DFT results

With GGA-PBE, we obtain for Ni4BeAs (space group P21/m) a total magnetic moment per atom of 0.00 μ_B/atom.
With GGA-PBE, we obtain for Ba2CdAs2 (space group Cmc21) a total magnetic moment per atom of 0.00 μ_B/atom.